- reaction Rh(acac)(cod)(g) + 67/6 O3(g) → Rh(s) + 13 CO2(g) + 19/2 H2O(g), acac: acetylacetonate, cod: 1,5-cyclooctadiene: rev-vdW-DF2 (remark: this method missed its lab check, putting depositions too far uphill) ΔE_elec of reaction -83.66 eV, Δ_rG at 200 °C, p_i = 1 bar for every gas -90.42 eV, Δ_rG at 300 °C, p_i = 1 bar for every gas -91.91 eV, Δ_rG at 400 °C, p_i = 1 bar for every gas -93.37 eV
- the Σ25 (710)[001] symmetric tilt grain boundary in β-Sn: RPBE (remark: not checked against measurements; may depend on the cell's size; the boundary is a wide layer) work of separation into two free surfaces 0.41 J m⁻²
- WO3 (space group #14), Pd interstitial: r2SCAN d_min(Pd–O), q = +4 1.97 Å, d_min(Pd–O), q = +3 2.00 Å, d_min(Pd–O), q = +2 2.01 Å, d_min(Pd–O), q = +1 2.14 Å, d_min(Pd–O), q = 0 2.10 Å
- TiCl(OH)4²⁻ ion in water solution, trigonal-bipyramidal coordination, one unpaired electron: B3LYP-D4/C-PCM with no outer waters interatomic distance between bonded titanium and chlorine atoms 2.632 Å, length of the shortest Ti–OH bond 1.954 Å, longest Ti–OH bond length 1.996 Å
- clean α-Al2O3(0001) surface, band of the antisymmetric C-H stretch of CH3 bonded to N (the lower in wavenumber of 2 such; 2 modes per cell) at the reacting site after the step SiMe2(NMe2)2 → SiMe2(NMe2)* + NMe2*, cell area 1.4 nm²: rev-vdW-DF2 (remark: such values missed their lab check in r2SCAN+rVV10; other bonds also changed, which the equation doesn't show; the product may have lower forms) intensity-weighted average harmonic wavenumber 2990 1/cm
- (Ba, W) co-doped monoclinic Hf0.5Zr0.5O2 (P21/c) with 6.25% Ba and 6.25% W on the cation sites, σ = 0, single SQS configuration, Hf14Zr14Ba2W2O64: r2SCAN+rVV10 mean Ba charge state from Bader partitioning, positive for electron loss 1.55 e, mean Hf charge state from Bader partitioning, positive for electron loss 2.72 e, mean Zr charge state from Bader partitioning, positive for electron loss 2.68 e, mean W charge state from Bader partitioning, positive for electron loss 3.16 e, mean O charge state from Bader partitioning, positive for electron loss -1.33 e
- nitrided SiO2 on the polar faces of 4H-SiC, C atom (bonded to 1 H at 1.11 Å and 3 Si at 1.87 to 1.93 Å; bonded to the added H; 0.9 Å into the 4H-SiC from the interface at the Si face (0001) of 4H-SiC) at interstitial H (charge +1; 2.0 Å into the 4H-SiC from the interface at the Si face (0001) of 4H-SiC) in a stack: HSE06 (remark: one small model of the interface) carbon partial atomic charge (IAO scheme, ground state) -0.91 e
- strontium-doped Hf0.5Zr0.5O2 in the polar Pca2_1 phase, Sr on 3.12% of cation sites with compensating V_O on 1.56% of O sites, on a (001) polar-phase template at +1% epitaxial strain, in its own energetically favored orientation, one Zr16Hf15SrO63 quasirandom configuration: HSE06 on r2SCAN+rVV10 geometries (remark: not checked against measurements) energy relative to the polar orthorhombic Pca2_1 film -4.5 meV per formula unit
- β-Ga2O3 (space group C2/m), interstitial As, charge +5, no free-carrier scattering, 1e20 defects/cm³, axes b < c < a: PBEsol (partly with r2SCAN force constants) + T-matrix and Boltzmann transport (remark: the same calculation in r2SCAN missed its lab check on dopants that give free carriers; the defect's scattering is probably a little low) lattice thermal conductivity along the a axis at 300 K 8.38 W/mK, b-axis lattice thermal conductivity κ_lat at 300 K 12.1 W/mK, lattice thermal conductivity perpendicular to the ab plane at 300 K 10.5 W/mK
- reaction AlH(CH3)* → AlH* + CH3* on Al/Cu-terminated θ-CuAl2(101): optB88-vdW//rev-vdW-DF2 (remark: this method puts whole depositions too far uphill) Δ_rE for separately adsorbed species 0.28 eV
- the reaction CH3O* → HCHO* + H* on Al/Cu-terminated η2-CuAl(001) (axes b < c < a): harmonic transition-state theory on RPBE//rev-vdW-DF2 log10 k_f(200 °C) in s⁻¹ -1.5, log10 k_f(300 °C) in s⁻¹ 0.9, log10 k_f(400 °C) in s⁻¹ 2.6, log10 of the reverse reaction rate per site in s⁻¹ at unit coverages and 300 °C 3.7
- single copper adatom on Ta(110) whose surface layer is a quarter Sb: transition-state theory on PBEsol with r2SCAN+rVV10's prefactor (remark: not checked against measurements; the adatom is metastable, as it's lower once it enters or rearranges the surface; probably depends on the cell's size; the added element's arrangement is assumed; the prefactor is assumed, and may be tenfold off) exchange rate per path with a surface atom at 25 °C 1.3 s⁻¹, exchange rate per path with a surface atom at 100 °C 360 s⁻¹, exchange rate per path with a surface atom at 250 °C 230000 s⁻¹, exchange rate per path with a surface atom at 400 °C 8.1e+06 s⁻¹
- amorphous In-Ga-Zn oxide (In:Ga:Zn = 1:3:6), O atom (bonded to 1 Ga and 3 Zn; 3.88 Å from the defect) at an O vacancy holding one H (charge +1; as H on metal; the missing O was bonded to 4 Zn; nearest metals Zn at 1.8 Å, Zn at 2.1 Å, Zn at 2.7 Å, Zn at 2.8 Å and Ga at 3.5 Å): r2SCAN (remark: such values missed their lab check; a learned potential made the glass) ¹⁷O quadrupole coupling constant (C_Q) 2.94 MHz, asymmetry parameter η of the electric field gradient tensor 0.60
- amorphous In-Zn oxide (In:Zn = 1:1), O atom (neighbours Zn at 1.95 Å (which has 4 O), Zn at 2.00 Å (5 O), In at 2.20 Å (6 O), In at 2.35 Å (6 O)), defect-free, quenched sample 6: r2SCAN (remark: not checked against measurements; a learned potential made the glass) initial-state O 1s core-level shift (CLS) from the mean O binding energy in the defect-free film -0.21 eV
- amorphous In-Zn oxide (In:Zn = 1:2), Zn atom (bonded to 4 O; 2.49 Å from the defect) at an O vacancy (charge +2; the missing O was bonded to 4 Zn; nearest metals Zn at 2.0 Å, Zn at 2.1 Å, Zn at 2.3 Å, Zn at 2.5 Å and Zn at 3.5 Å): r2SCAN (remark: such values missed their lab check; a learned potential made the glass; includes a lasting rearrangement of the glass; the sign means little, as η is near 1) C_Q (e²qQ/h) of ⁶⁷Zn -21.2 MHz, asymmetry parameter η of the electric field gradient tensor 0.90
- gaseous S(NHMe)(NEtMe), name: (ethylmethylamido)(methylamido)sulfur: CCSD(T)//ωB97X-D3(BJ) (remark: not checked against measurements; the ion is at best metastable) adiabatic electron affinity EA_ad (anion fragments into a weakly bound complex) -0.46 eV, anion VDE (anion is a weakly bound complex of fragments) 2.11 eV
- bare iridium (111) substrate, band of the rock of CH2 bonded to two C (mixed with the rock of CH3 bonded to C; the higher in wavenumber of 2 such; one mode per cell) at the reacting site after the step Ru(EtCp)2 → C14H17Ru* + H* (Ru(EtCp)2 dissociates at a C-H bond of an ethyl's CH3), cell area 1.0 nm²: r2SCAN+rVV10 (remark: such values missed their lab check in r2SCAN+rVV10; the product may have lower forms) band position (harmonic approximation) 789 1/cm, harmonic wavenumber after deuteration (H → D) 588 1/cm
- tetragonal (P42/nmc) HfO2 with Mg on 6.25% of the cation sites and compensating vacancies on 3.12% of the O sites, clamped to the polar phase's (001) plane at -2% biaxial strain, in its own lowest orientation, one quasi-random Hf30Mg2O62 cell: PBEsol (remark: the same calculation in r2SCAN+rVV10 missed its lab check; the tetragonal cell is distorted, and is tetragonal only on average) tr(ε^S)/3 (static, relative) 30.9, static ε_r normal to the film (constant strain, C_4 axis along the film normal) 20.6, lowest principal low-frequency permittivity at constant strain, electronic plus ionic 20.5, intermediate principal low-frequency dielectric constant at constant strain, ionic plus electronic 32.9, largest principal static dielectric constant at fixed strain 39.4
- hydroxylated monoclinic HfO2(001), with 7.6 bridging OH per nm², reaction O-H* + O-Si(SiCl3)Cl2* → (O)2Si(SiCl3)Cl* + HCl (later ligand exchange; following O-H* + Si2Cl6 → O-Si(SiCl3)Cl2* + HCl; the grafted Si is bonded to two O and one OH of the surface; SiCl3 = trichlorosilyl), 1.06 nm² cell: rev-vdW-DF2//r2SCAN+rVV10 (remark: not checked against measurements) energy of reaction including desorption of the gaseous product 1.67 eV, ΔE_rxn,sep at the best site found 0.71 eV
- 4H-SiC, Al dopant on a C site, 4H, h-site C, charge +4, 1 unpaired electron, Al relaxed away from the site like an interstitial beside a vacancy, defect density 1e20 cm⁻³, without free-carrier scattering, averaged over crystal directions: PBEsol (partly with r2SCAN force constants) + T-matrix and Boltzmann transport (remark: the same calculation in r2SCAN missed its lab check on dopants that give free carriers; leaves out scattering by the defect's spin or reorientation; rough, as its electronic state depends on the k-points; sensitive to a small gap between the defect's levels) phonon thermal conductivity at 300 K with the defect's mass mismatch but unchanged force constants 370 W/mK
- amorphous InGaZnO_x (In/Ga/Zn molar ratio 1/1/4), O atom (neighbours Ga at 1.85 Å (which has 4 O), Zn at 1.93 Å (5 O), Zn at 1.93 Å (4 O)), quenched structure 5, no defects, broadening of 1 eV, energy axis shifted so the ZnO peak matches experiment: r2SCAN with a full core hole (remark: such values missed their lab check; a learned potential made the glass) onset energy of the oxygen K-edge NEXAFS spectrum at the 0.25 Mb level 532.40 eV, centre of gravity of the oxygen K-edge X-ray absorption spectrum over 528–548 eV 538.46 eV, location of the 1st of 4 maxima in the O K-edge absorption cross-section 535.2 eV, energy of the 2nd of 4 peaks in the O K-edge XANES 536.9 eV, energy of the 3rd of 4 peaks in the O K-edge XAS spectrum 540.1 eV, position of the 4th of 4 absorption peaks at the O K edge 545.5 eV
- the reaction RuCp2(g) + CH3CH(CH3)OH(g) → Ru(s) + 2 CpH(g) + CH3C(CH2)OH(g): rev-vdW-DF2 (remark: this method missed its lab check, putting depositions too far uphill) Δ_rG at 300 °C, p_i = 1 bar for every gas 0.02 eV, Δ_rG at 400 °C, p_i = 1 bar for every gas -0.17 eV
- aqueous-phase Si–Si bond scission in the Si(SiH3)3-SiH3 cluster model of Si through acid hydrolysis by H3O⁺, 3 additional explicit water molecules, 1 M etchant, dissociative pathway: ωB97M-V/SMD//B3LYP-D4 (remark: this method missed its lab check; probably too high, as the hydronium must stay beside the bond) Gibbs free energy barrier at 25 °C (largest rise from the reactants or any preceding minimum) 212.4 kJ/mol, per-bond log10 TST rate (rate in s⁻¹) for 1 M etchant at T = 25 °C -24.4, dilute-limit log k at 25 °C (k = second-order Eyring rate constant per bond in M⁻¹ s⁻¹) -24.4
- transition state in the aqueous oxidation of the Si-Si bond of SiH2-Si on an edge of a ten-atom cage cut from silicon and capped with H, as on a (100) face (a cluster model of silicon) by H2O2 with HCl, 3 further explicit waters, etchant at 1 mol/L, its parts already together, one-step oxidation; at this point: 2 Si-O bonds form, Si-Si breaks, O-O breaks and 2 H transfers: B3LYP-D4/C-PCM Si-Si bond distance (bond to the leaving group) 2.429 Å, magnitude of the imaginary wavenumber 463 1/cm, r(Si–O, forming) 1.928 Å, angle between the incoming and leaving groups at the reaction center 73 deg